| crystal | space group | system | method | remark | total spin magnetic moment of the cell [μ_B] | largest on-site spin moment [μ_B] |
|---|---|---|---|---|---|---|
| HfGe3O8 | Cmmm, #65 | N incorporated on the O sublattice (N_O) (site 1 of 3), x_N = 6.25% | PBEsol | - | 1 | 0.659 |
| Ca2AuN | P2_1/m, #11 | C incorporated on the N sublattice (C_N), 1 in every 8 substituted | PBEsol+D3 | doubtful: the moment doesn't fit the electron count, so bands are partly filled on this k-mesh | 0.771 | 0.388 |